In4TiVF2Cl8 (I4/mmm) was studied in MACE-MPA-0 (machine-learned potential), where its bulk modulus equals 17 GPa.